tetragonal Mg4VRh5 (P4/mmm)
functional: r2SCAN
permittivity at 633 nm (ε1): -3.8
permittivity at 633 nm (ε2): 19

YNiZnGa2 (I-4m2)
functional: r2SCAN
permittivity at 633 nm (ε1): -1.5
permittivity at 633 nm (ε2): 9.3

rhombohedral SrAg4As2 (R-3m)
functional: r2SCAN
permittivity at 633 nm (ε1): 16
permittivity at 633 nm (ε2): 20

SrRu2P2 (I4/mmm)
functional: r2SCAN
permittivity at 633 nm (ε1): 2.7
permittivity at 633 nm (ε2): 13